DFT results

HSEsol gives TiV2O6 (space group Amm2, no. 38) a V/N of 9.7 Å³/atom.